PBE-D3(BJ) run on ATO-framework SiO2 at T = 325 K and P = 2 bar finished: excess energy over the quartz structure = 8.5 kJ/mol per T
PBE-D3(BJ) run on LAU-type SiGeO4 at 226 K and 3 bar finished: excess energy over the quartz structure = 17.8 kJ/mol per T
PBE-D3(BJ) run on ATS-type GeO2 at 325 K and 6 bar finished: excess energy over the quartz structure = 13.8 kJ/mol per T
PBE-D3(BJ) run on cancrinite-type AlPO4 at 6 bar and 340 K finished: excess energy over the quartz structure = 10.4 kJ/mol per T
PBE-D3(BJ) run on ATS-BPO4 (412 K, 3 bar) finished: excess energy over the quartz structure = 2.84 kJ/mol per T